At the r2SCAN+D3(BJ) level, an Ag-for-Ta substitution in tantalum disulfide (TaS$_2$) in R$\bar{3}$m (site fraction 1/8) shows an energy of substitution of 4.16 eV.

At the PET-OMat-S (machine-learned potential) level, an Al-for-In substitution (site 4 of 4) in In$_6$P$_5$As in Pmm2 (site fraction 1/12) shows an energy of substitution of -0.65 eV.

According to hybrid DFT (HSE06), a Pb-for-Si substitution in silica (SiO$_2$) in P6$_3$22 (site fraction 1/12) has an energy of substitution of 7.98 eV.

According to WC, a Ga-for-Tl substitution in Pt$_2$Tl$_2$O$_7$ pyrochlore (site fraction 1/8) (remark: doubtful: it includes the strain energy of another functional's geometry) has an energy of substitution of -1.90 eV.

At the SG4 level, Ca substituting for Sr in Sr2Al3Sn in R-3m (1 in 8) shows an energy of substitution of -0.03 eV.

According to r2SCAN+D3(BJ), a Br-for-Se substitution (site 4 of 4) in Ga$_2$InTeSe$_2$ in P1 (site fraction 1/12) has an energy of substitution of 1.00 eV.

At the DFT (r2SCAN) level, Au substituting for Sn in Ti3Sn in Pm-3m (1 in 8) shows an energy of substitution of 0.03 eV.

According to DFT (r2SCAN), a Ca-for-Rb substitution (next to 3 Cu, 4 K, 4 Rb and 3 Sb) in CuK$_2$Rb$_3$Sb$_2$ in R$\bar{3}$m (site fraction 1/12) has an energy of substitution of 0.61 eV.

At the SevenNet-l3i5+D3(BJ) (machine-learned potential) level, a Bi-for-Sb substitution in AlIn$_3$P$_3$Sb in Pm (site fraction 1/4) shows an energy of substitution of 0.67 eV.

At the PET-OMat-S (machine-learned potential) level, an As-for-Te substitution in Ge$_2$SeTe in R3m (site fraction 1/7) shows an energy of substitution of 0.45 eV.

According to rev-vdW-DF2, a Bi-for-Se substitution (site 1 of 4) in HfSeTe in P3m1 (site fraction 1/16) (remark: doubtful: it includes the strain energy of another functional's geometry) has an energy of substitution of 2.70 eV.

According to DFT (PBEsol), Bi substituting for Ag in φ-AgIn2 in I4/mcm (1 in 8) has an energy of substitution of 0.94 eV.

At the SG4 level, a Sn-for-In substitution (site 5 of 5) in Al$_2$In$_5$N$_3$As$_4$ in R3m (site fraction 1/15) (remark: doubtful: it includes the strain energy of another functional's geometry) shows an energy of substitution of 0.06 eV.

At the hybrid DFT (HSE06) level, a Ge-for-Al substitution in AlPdPt$_2$ in Fmmm (site fraction 1/8) shows an energy of substitution of 1.19 eV.

According to r2SCAN+SOC, a Sc-for-Hf substitution (16-fold site) in Cr$_3$Hf in C2/m (site fraction 1/9) (remark: doubtful: it includes the strain energy of another functional's geometry) has an energy of substitution of 0.76 eV.

At the DFT (r2SCAN) level, a Bi-for-Se substitution in CuGePSe in R3m (site fraction 1/13) shows an energy of substitution of 2.16 eV.

According to DFT (PBEsol), Sb substituting for Se in Sn3SeTe2 in P-3m1 (1 in 4) (remark: doubtful) has an energy of substitution of 0.99 eV.

According to DFT-LDA, a Cs-for-Ba substitution in GaIrBa$_2$N in P4/mmm (site fraction 1/12) (remark: doubtful: it includes the strain energy of another functional's geometry) has an energy of substitution of 1.75 eV.

According to DFT (r2SCAN), an Y-for-Sc substitution (site 2 of 2) in Sc$_6$PTe$_3$Se$_2$ in C2/m (site fraction 1/18) has an energy of substitution of -0.30 eV.

According to DFT-LDA, a Hg-for-Cu substitution in chalcopyrite copper indium telluride (site fraction 1/10) (remark: doubtful: it includes the strain energy of another functional's geometry) has an energy of substitution of 0.30 eV.

According to MACE-MPA-0+D3(BJ) (machine-learned potential), an As-for-In substitution in indium antimonide (InSb) in P3m1 (site fraction 1/18) has an energy of substitution of 1.04 eV.

At the DFT (PBEsol) level, Ga substituting for Hg in CdHgZn2Te4 in Cm (1 in 4) shows an energy of substitution of 0.36 eV.

According to SevenNet-0+D3(BJ) (machine-learned potential), Se substituting for O (site 2 of 3) in RbSO2H in C2/m (1 in 16) has an energy of substitution of 3.19 eV.

At the DFT (r2SCAN) level, a Sb-for-Te substitution (next to 1 Cd and 3 Zn) in ZnCd$_2$MgTe$_4$ in R3m (site fraction 1/16) shows an energy of substitution of 1.71 eV.

At the optB88-vdW level, an In-for-Al substitution in AlAgSe$_2$O$_8$ in C2/m (site fraction 1/4) (remark: doubtful: it includes the strain energy of another functional's geometry) shows an energy of substitution of 4.13 eV.

According to PET-OMAD-S (machine-learned potential), a C-for-P substitution in Pd$_4$LaP$_2$ in P4$_2$/mnm (site fraction 1/8) has an energy of substitution of 3.85 eV.

At the SevenNet-0 (machine-learned potential) level, a Te-for-As substitution in a sheet of GeAsSe (site fraction 1/12) shows an energy of substitution of 0.04 eV.

According to DFT (PBEsol), a Pb-for-Ag substitution (6-fold site) in Bi$_2$Ag$_2$Ba in P$\bar{1}$ (site fraction 1/12) has an energy of substitution of 0.57 eV.

According to r2SCAN+rVV10, a Br-for-Cl substitution in cesium sodium iron chloride (Cs$_2$NaFeCl$_6$) in I4/mmm (site fraction 1/18) has an energy of substitution of 0.43 eV.

According to MACE-MPA-0 (machine-learned potential), a Br-for-S substitution (3-fold site) in stibnite antimony trisulfide (site fraction 1/24) (remark: doubtful: it includes the strain energy of another functional's geometry) has an energy of substitution of -0.46 eV.

At the hybrid DFT (HSE06) level, a Ga-for-Zn substitution in AlZnCuPd in P4mm (site fraction 1/8) shows an energy of substitution of -0.04 eV.

At the SG4 level, an Al-for-Sn substitution (next to 3 Ge and 1 Sn) in Sn$_3$Ge$_3$Si$_2$ in Pm (site fraction 1/12) (remark: doubtful: it includes the strain energy of another functional's geometry) shows an energy of substitution of 0.24 eV.